| formula | symmetry | system | method | result |
|---|---|---|---|---|
| Pd7ZnSb2As2 | I4/mmm | (100) surface, 8.0 Å film | PBEsol | mean NN distance 2.510 Å; slab thickness between the outermost nuclei 7.527 Å; shortest interatomic contact 2.383 Å |
| orthorhombic Sn$_2$InBr$_5$ | No. 69 | - | r2SCAN | lattice parameter a 11.87 Å; unit-cell parameter b 11.88 Å; unit-cell edge length c 14.55 Å |